Crystal; Symmetry; Case; Method; Remark; Result
gallium nitride GaN; -; antimony-for-nitrogen substitution, charge +1, spin 1/2, about C1 symmetry, nucleus: Ga with 3 N at 1.93 Å and 1 Sb at 2.40 Å, 2.4 Å from the atom with the most spin; hybrid DFT (HSE06); -; "⁶⁹Ga nuclear quadrupole coupling eQV_zz/h 19.6 MHz; asymmetry parameter η 0.06; Voronoi atomic spin population ρ -0.002 electrons; s contribution to the site's PAW-sphere spin magnetisation -0.002 electrons; p-orbital spin population in the atom's PAW sphere -0.006 electrons; d contribution to the site's PAW-sphere spin magnetisation 0.002 electrons"
β-Ga2O3; -; magnesium-for-gallium substitution, charge +1, spin 1, on the Ga site with 6 O at a mean 2.00 Å, about C1 symmetry, nucleus: Ga with 4 O at 1.82 to 1.90 Å, 4.3 Å from the atom with the most spin, mean of 2 alike; PBEsol on HSE06 geometries; the sign means little, as η is near 1; ⁶⁹Ga nuclear quadrupole coupling eQV_zz/h 23.4 MHz
InGaZnO4; P2/m; vacancy of In next to a vacancy of O, Ga and Zn ordered in rows, charge 0, spin 1/2, on the In site with 6 O at a mean 2.19 Å and the O site with 3 In and 1 Zn at a mean 2.12 Å, about Cs symmetry, nucleus: Ga with 5 O at 1.87 to 2.16 Å, 3.71 Å from the atom with the most spin, mean of 2 alike; DD-PBE0 on HSE06 geometries; -; "⁶⁹Ga nuclear quadrupole coupling eQV_zz/h 9.31 MHz; Voronoi atomic spin population ρ -0.001 electrons"